SnGeTeSe (Pmn21); r2SCAN+rVV10; magnetic moment per atom: 0.00 Bohr magnetons per atom